- an isolated pair of neutral Ne and Cu atoms, lowest electronic state found, spin-unrestricted: scalar-relativistic r²SCAN net number of unpaired spins (0.45 Å apart) 1, net number of unpaired spins (0.5 Å apart) 1, net number of unpaired spins (0.6 Å apart) 1, net number of unpaired spins (0.7 Å apart) 1, net number of unpaired spins (0.8 Å apart) 1, net number of unpaired spins (0.9 Å apart) 1
- Rb + Cd system (two neutral atoms in free space), lowest electronic state found, spin-unrestricted: scalar-relativistic ωB97M-V (remark: unlike r2SCAN's) net number of unpaired spins (0.4 Å apart) 1, net number of unpaired spins (0.5 Å apart) 1